GFN1-xTB (tight binding) gives CuAu-ordered AlGaAs2 a mean atomic volume of 22.8 Å³ per atom.